DFT results

r2SCAN+rVV10 gives AgRe2O8 (space group #2) a conduction-band effective mass at 3° to the b direction of 6.2 mₑ and an electron effective mass me* at 4° from the (001) normal of 39 mₑ.